First-principles data

Within harmonic transition-state theory on optB88-vdW//rev-vdW-DF2, the decomposition of adsorbed Al(acac)Cl into adsorbed AlCl and adsorbed acetylacetonate on Al3Sc(111) with Al/Sc termination (acac: acetylacetonate) (remark: the same calculation in rev-vdW-DF2 missed its lab check on barriers; DFT didn't follow the whole path) is found to have a log10(k_1/s⁻¹), forward step, T = 200 °C of 5.7, a log10(k_1/s⁻¹), forward step, T = 300 °C of 6.9, a log10(k_1/s⁻¹), forward step, T = 400 °C of 7.7 and a log10 of the backward rate constant in site⁻¹ s⁻¹ at 300 °C and unit coverages of 7.3. CHCCHCHCO* → CCHCHCO* + CH* on Mo(110) was studied in harmonic transition-state theory on RPBE//rev-vdW-DF2, where its log10(k_1/s⁻¹), forward step, T = 200 °C equals 5.1, its log10(k_1/s⁻¹), forward step, T = 300 °C equals 6.6, its log10(k_1/s⁻¹), forward step, T = 400 °C equals 7.6 and its log10 of the backward rate constant in site⁻¹ s⁻¹ at 300 °C and unit coverages equals 4.0. Al(CH3)F_ad → Al(CH3)_ad + F_ad on Al-terminated γ-TiAl (110) was studied in harmonic transition-state theory on RPBE//rev-vdW-DF2, where its log10(k_1/s⁻¹), forward step, T = 200 °C equals 9.4, its log10(k_1/s⁻¹), forward step, T = 300 °C equals 10.0, its log10(k_1/s⁻¹), forward step, T = 400 °C equals 10.5 and its log10 of the backward rate constant in site⁻¹ s⁻¹ at 300 °C and unit coverages equals 12.5. Within harmonic transition-state theory on optB88-vdW//rev-vdW-DF2, the reaction Ni(acac)2* + H* → Ni(acac)* + Hacac* on Ni/Si-terminated NiSi(111) (Hacac: acetylacetone (enol), acac: acetylacetonate) (remark: the same calculation in rev-vdW-DF2 missed its lab check on barriers; an adsorbed state has a lower form, perhaps behind a barrier; only an estimate, as no saddle converged) is found to have a log10(k_f/s⁻¹) at 200 °C, per site at unit coverages of 2.7, a log10(k_f/s⁻¹) at 300 °C, per site at unit coverages of 4.3 and a log10(k_f/s⁻¹) at 400 °C, per site at unit coverages of 5.5. N(CH3)3* → CH3N(CH2)CH3* + H* on Rh(111) was studied in harmonic transition-state theory on RPBE//rev-vdW-DF2, where its log10(k_1/s⁻¹), forward step, T = 200 °C equals 5.2, its log10(k_1/s⁻¹), forward step, T = 300 °C equals 6.6, its log10(k_1/s⁻¹), forward step, T = 400 °C equals 7.5, its log10 of the backward rate constant in site⁻¹ s⁻¹ at 300 °C and unit coverages equals 5.7 and its log10 of the reaction probability per incident gas molecule at 300 °C equals -10.1. the loss of one H atom from adsorbed CH3CH(CH2)CH3 to the Al/Ir-terminated IrAl(110) surface, leaving CH3CH(CH2)CH2* and H* was studied in harmonic transition-state theory on rev-vdW-DF2 (remark: this method missed its lab check on barriers), where its log10(k_1/s⁻¹), forward step, T = 200 °C equals 8.1, its log10(k_1/s⁻¹), forward step, T = 300 °C equals 8.8, its log10(k_1/s⁻¹), forward step, T = 400 °C equals 9.4 and its log10 of the backward rate constant in site⁻¹ s⁻¹ at 300 °C and unit coverages equals 5.8. Within harmonic transition-state theory on optB88-vdW//rev-vdW-DF2, the CH3NC(CH3)NCH + O → CH3NC(CH3)NC + OH reaction with all species adsorbed on Ni(111) (remark: the same calculation in rev-vdW-DF2 missed its lab check on barriers) is found to have a log10(k_f/s⁻¹) at 200 °C, per site at unit coverages of -0.2, a log10(k_f/s⁻¹) at 300 °C, per site at unit coverages of 2.2, a log10(k_f/s⁻¹) at 400 °C, per site at unit coverages of 3.9 and a log10 of the backward rate constant in site⁻¹ s⁻¹ at 300 °C and unit coverages of 0.1. CH3OH* → CH2OH* + H* on the Al-terminated Al3Ti(110) surface was studied in harmonic transition-state theory on r²SCAN+rVV10//rev-vdW-DF2 (remark: the same calculation in rev-vdW-DF2 missed its lab check on barriers), where its log10(k_1/s⁻¹), forward step, T = 200 °C equals -4.6, its log10(k_1/s⁻¹), forward step, T = 300 °C equals -1.7, its log10(k_1/s⁻¹), forward step, T = 400 °C equals 0.4 and its log10 of the reaction probability per incident gas molecule at 300 °C equals -11.3. Within harmonic transition-state theory on optB88-vdW//rev-vdW-DF2, the reaction 2 NH2* → NH3* + NH* on Hf/N-terminated HfN(100) (remark: the same calculation in rev-vdW-DF2 missed its lab check on barriers; the program warned about an electronic state) is found to have a log10(k_f/s⁻¹) at 200 °C, per site at unit coverages of 3.7, a log10(k_f/s⁻¹) at 300 °C, per site at unit coverages of 5.8 and a log10(k_f/s⁻¹) at 400 °C, per site at unit coverages of 7.3. Within harmonic transition-state theory on RPBE//rev-vdW-DF2, SiClF2* ⟶ SiF2* + Cl* at the Si-terminated (011) facet of PtSi (lattice constants b < a < c) is found to have a log10(k_1/s⁻¹), forward step, T = 200 °C of 5.5, a log10(k_1/s⁻¹), forward step, T = 300 °C of 6.7, a log10(k_1/s⁻¹), forward step, T = 400 °C of 7.6 and a log10 of the backward rate constant in site⁻¹ s⁻¹ at 300 °C and unit coverages of 5.5. the Ru(C2H5) + O → Ru(CH3CH) + OH reaction with all species adsorbed on Ru(10-11) was studied in harmonic transition-state theory on optB88-vdW//rev-vdW-DF2 (remark: the same calculation in rev-vdW-DF2 missed its lab check on barriers; the barrier may be too low, as DFT didn't follow the whole path), where its log10(k_f/s⁻¹) at 200 °C, per site at unit coverages equals -2.3, its log10(k_f/s⁻¹) at 300 °C, per site at unit coverages equals 0.3, its log10(k_f/s⁻¹) at 400 °C, per site at unit coverages equals 2.1 and its log10 of the backward rate constant in site⁻¹ s⁻¹ at 300 °C and unit coverages equals 5.6. Within harmonic transition-state theory on optB88-vdW//rev-vdW-DF2, the reaction CoH(PF3)4* → Co(PF3)4* + H* on Co/Si-terminated CoSi(100) (remark: the same calculation in rev-vdW-DF2 missed its lab check on barriers; no saddle was found on the path) is found to have a log10(k_1/s⁻¹), forward step, T = 200 °C of 10.4, a log10(k_1/s⁻¹), forward step, T = 300 °C of 11.0, a log10(k_1/s⁻¹), forward step, T = 400 °C of 11.4, a log10 of the backward rate constant in site⁻¹ s⁻¹ at 300 °C and unit coverages of 10.5 and a log10 of the reaction probability per incident gas molecule at 300 °C of 0.0. the reaction IrO(cod)* → Ir(cod)* + O* on Ir(211) (cod: 1,5-cyclooctadiene) was studied in harmonic transition-state theory on rev-vdW-DF2 (remark: this method missed its lab check on barriers), where its log10(k_1/s⁻¹), forward step, T = 200 °C equals 9.8, its log10(k_1/s⁻¹), forward step, T = 300 °C equals 10.4, its log10(k_1/s⁻¹), forward step, T = 400 °C equals 10.9 and its log10 of the backward rate constant in site⁻¹ s⁻¹ at 300 °C and unit coverages equals 3.5. Within harmonic transition-state theory on r²SCAN+rVV10//rev-vdW-DF2, the CHCHC(CHC)CHC + O → CCHC(CHC)CHC + OH reaction with all species adsorbed on Co(0001) (remark: the same calculation in rev-vdW-DF2 missed its lab check on barriers; its magnetic state may differ from rev-vdW-DF2's) is found to have a log10(k_f/s⁻¹) at 200 °C, per site at unit coverages of 1.4, a log10(k_f/s⁻¹) at 300 °C, per site at unit coverages of 3.5, a log10(k_f/s⁻¹) at 400 °C, per site at unit coverages of 5.0 and a log10 of the backward rate constant in site⁻¹ s⁻¹ at 300 °C and unit coverages of 6.0. Within harmonic transition-state theory on optB88-vdW//rev-vdW-DF2, the reaction AlH(N(CH3)2)2* → Al(N(CH3)2)2* + H* on Al/Ni-terminated NiAl(110) (remark: the same calculation in rev-vdW-DF2 missed its lab check on barriers) is found to have a log10(k_1/s⁻¹), forward step, T = 200 °C of 12.4, a log10(k_1/s⁻¹), forward step, T = 300 °C of 12.8, a log10(k_1/s⁻¹), forward step, T = 400 °C of 13.1, a log10 of the backward rate constant in site⁻¹ s⁻¹ at 300 °C and unit coverages of 12.4 and a log10 of the reaction probability per incident gas molecule at 300 °C of 0.0. SiFI* → SiF* + I* on the Si-terminated CoSi2(111) surface was studied in harmonic transition-state theory on rev-vdW-DF2 (remark: this method missed its lab check on barriers), where its log10(k_1/s⁻¹), forward step, T = 200 °C equals 9.4, its log10(k_1/s⁻¹), forward step, T = 300 °C equals 10.1, its log10(k_1/s⁻¹), forward step, T = 400 °C equals 10.5 and its log10 of the backward rate constant in site⁻¹ s⁻¹ at 300 °C and unit coverages equals 6.9. Within harmonic transition-state theory on optB88-vdW//rev-vdW-DF2, the transformation of surface-bound Ta(NH3)Br into surface-bound Ta(HBr)(NH2) on the nitrogen-terminated (10-11) face of epsilon-TaN (remark: the same calculation in rev-vdW-DF2 missed its lab check on barriers) is found to have a log10(k_1/s⁻¹), forward step, T = 200 °C of -5.8, a log10(k_1/s⁻¹), forward step, T = 300 °C of -2.4, a log10(k_1/s⁻¹), forward step, T = 400 °C of -0.1 and a common logarithm of the rate constant of the back reaction in s⁻¹ at 300 °C of 9.8. Within harmonic transition-state theory on rev-vdW-DF2, Cl transfer to the surface, SiClOC(CH3)(CHC(CH3)(O))* → SiOC(CH3)(CHC(CH3)(O))* + Cl*, on Si-terminated NiSi2(111) (remark: this method missed its lab check on barriers) is found to have a log10(k_1/s⁻¹), forward step, T = 200 °C of 5.8, a log10(k_1/s⁻¹), forward step, T = 300 °C of 7.0, a log10(k_1/s⁻¹), forward step, T = 400 °C of 7.9 and a log10 of the backward rate constant in site⁻¹ s⁻¹ at 300 °C and unit coverages of 6.2. the reaction Sc(Cp)* → Sc* + (Cp)* on Sc/Si-terminated ScSi(010) (axes c < a < b) was studied in harmonic transition-state theory on RPBE//rev-vdW-DF2 (remark: the program warned about an electronic state; DFT didn't follow the whole path), where its log10(k_1/s⁻¹), forward step, T = 200 °C equals -1.9, its log10(k_1/s⁻¹), forward step, T = 300 °C equals 0.7, its log10(k_1/s⁻¹), forward step, T = 400 °C equals 2.5 and its log10 of the backward rate constant in site⁻¹ s⁻¹ at 300 °C and unit coverages equals 8.0. Within harmonic transition-state theory on r²SCAN+rVV10//rev-vdW-DF2, the reaction AlH(N(CH3)2)* → Al(N(CH3)2)* + H* on Al-terminated RuAl(100) (remark: the same calculation in rev-vdW-DF2 missed its lab check on barriers) is found to have a log10(k_1/s⁻¹), forward step, T = 200 °C of 0.9, a log10(k_1/s⁻¹), forward step, T = 300 °C of 3.1, a log10(k_1/s⁻¹), forward step, T = 400 °C of 4.6 and a log10 of the backward rate constant in site⁻¹ s⁻¹ at 300 °C and unit coverages of 9.6. the reaction Al(C2H5)2* + RhCl(CO)2* → Al(C2H5)2Cl* + Rh(CO)2* on Al/Rh-terminated RhAl(110) was studied in harmonic transition-state theory on rev-vdW-DF2 (remark: this method missed its lab check on barriers), where its log10(k_f/s⁻¹) at 200 °C, per site at unit coverages equals 11.7, its log10(k_f/s⁻¹) at 300 °C, per site at unit coverages equals 12.2, its log10(k_f/s⁻¹) at 400 °C, per site at unit coverages equals 12.5 and its log10 of the backward rate constant in site⁻¹ s⁻¹ at 300 °C and unit coverages equals 5.3. Within harmonic transition-state theory on rev-vdW-DF2, SiCl4(ads) → SiCl3(ads) + Cl(ads) on C54-TiSi2(131) (Si/Ti termination, a < b < c) (remark: this method missed its lab check on barriers) is found to have a log10(k_1/s⁻¹), forward step, T = 200 °C of 12.2, a log10(k_1/s⁻¹), forward step, T = 300 °C of 12.4, a log10(k_1/s⁻¹), forward step, T = 400 °C of 12.5, a log10 of the backward rate constant in site⁻¹ s⁻¹ at 300 °C and unit coverages of -10.3 and a log10 of the reaction probability per incident gas molecule at 300 °C of 0.0. Within harmonic transition-state theory on RPBE//rev-vdW-DF2, SiCl2F_ad → SiCl2_ad + F_ad on δ-Ni2Si (100) (Ni-terminated, axes b < a < c) is found to have a log10(k_1/s⁻¹), forward step, T = 200 °C of 0.4, a log10(k_1/s⁻¹), forward step, T = 300 °C of 2.6, a log10(k_1/s⁻¹), forward step, T = 400 °C of 4.1 and a log10 of the backward rate constant in site⁻¹ s⁻¹ at 300 °C and unit coverages of 7.7. Within harmonic transition-state theory on optB88-vdW//rev-vdW-DF2, the reaction MoCp(NH)* → Mo(NH)* + (Cp)* on Mo/N-terminated β-Mo2N(001) (remark: the same calculation in rev-vdW-DF2 missed its lab check on barriers; the saddle has no imaginary mode on a rigid slab; close to its periodic image, so may depend on the cell's size; a much lower path may exist; DFT didn't follow the whole path) is found to have a log10(k_1/s⁻¹), forward step, T = 200 °C of -5.7, a log10(k_1/s⁻¹), forward step, T = 300 °C of -2.5 and a log10(k_1/s⁻¹), forward step, T = 400 °C of -0.3.